Calculated properties

Calculations on Hf<sub>2</sub>GeSi in Amm2 with r²SCAN yield a real part of the dielectric constant at a wavelength of 633 nm of 2.9 and an absorptive part ε<sub>2</sub> of the complex permittivity for 633 nm light of 19.
Calculations on BaSrCu2P2 in P-3m1 with r²SCAN yield a real part of the dielectric constant at a wavelength of 633 nm of 13 and an absorptive part ε<sub>2</sub> of the complex permittivity for 633 nm light of 7.8.
Calculations on Y2NiRh in Amm2 with r²SCAN yield a real part of the dielectric constant at a wavelength of 633 nm of -4.2 and an absorptive part ε<sub>2</sub> of the complex permittivity for 633 nm light of 26.
Calculations on LaY<sub>2</sub>Ir<sub>9</sub> intermetallic in R-3m with r²SCAN yield a real part of the dielectric constant at a wavelength of 633 nm of -10 and an absorptive part ε<sub>2</sub> of the complex permittivity for 633 nm light of 33.
With r²SCAN, we obtain for La2RhIrGa4 in Amm2 a real part of the dielectric constant at a wavelength of 633 nm of -1.1 and an absorptive part ε<sub>2</sub> of the complex permittivity for 633 nm light of 21.
Calculations on LaPdAuAl<sub>2</sub> intermetallic in P4/nmm with r²SCAN yield a real part of the dielectric constant at a wavelength of 633 nm of -5.2 and an absorptive part ε<sub>2</sub> of the complex permittivity for 633 nm light of 13.
Calculations on LaCoSn<sub>3</sub> intermetallic in I4mm with r²SCAN yield a real part of the dielectric constant at a wavelength of 633 nm of -1.4 and an absorptive part ε<sub>2</sub> of the complex permittivity for 633 nm light of 24.
With r²SCAN, we obtain for the barium copper arsenide BaCu<sub>4</sub>As<sub>2</sub> in R-3m a real part of the dielectric constant at a wavelength of 633 nm of 9.0 and an absorptive part ε<sub>2</sub> of the complex permittivity for 633 nm light of 18.
Calculations on ScZr<sub>2</sub>NiCu<sub>2</sub>Al<sub>3</sub> in Amm2 with r²SCAN yield a real part of the dielectric constant at a wavelength of 633 nm of 0.71 and an absorptive part ε<sub>2</sub> of the complex permittivity for 633 nm light of 20.
Calculations on HfZrAuN in Cmcm with r²SCAN yield a real part of the dielectric constant at a wavelength of 633 nm of -0.30 and an absorptive part ε<sub>2</sub> of the complex permittivity for 633 nm light of 23.
Calculations on NbIr<sub>2</sub>Pt intermetallic in P4/mmm with r²SCAN yield a real part of the dielectric constant at a wavelength of 633 nm of 18 and an absorptive part ε<sub>2</sub> of the complex permittivity for 633 nm light of 43.
With r²SCAN, we obtain for InGa<sub>9</sub>Sn<sub>2</sub> intermetallic in P4/mmm a real part of the dielectric constant at a wavelength of 633 nm of -50 and an absorptive part ε<sub>2</sub> of the complex permittivity for 633 nm light of 22.